When a Zn atom (bonded to 4 O; 1.80 Å from the defect) at an O vacancy (charge +2; the missing O was bonded to 2 Ga and 1 Zn; nearest metals Zn at 1.8 Å, Ga at 2.2 Å, Ga at 2.3 Å, Zn at 2.9 Å and Zn at 3.4 Å) in amorphous InGaZnO4 is calculated with HSE06 on r2SCAN geometries (remark: such values missed their lab check; a learned potential made the glass), the electric quadrupole interaction constant C_Q(⁶⁷Zn) is -17.7 MHz.